Simulation summary

| compound | method | remark | length of the first reactant's iridium–fluorine bond undergoing reaction [Å] | MBO(Ir–F) for the reacting bond in the first reactant | first reactant's Hirshfeld charge on iridium [e] |
|---|---|---|---|---|---|
| metathesis reaction IrH3F3 + AlH3 → IrH4F2 + AlH2F in the gas phase | ωB97X-D3(BJ) | a species has a lower, rearranged form; a species is a high-lying quartet, not what would really form | 1.91 | 0.81 | 0.54 |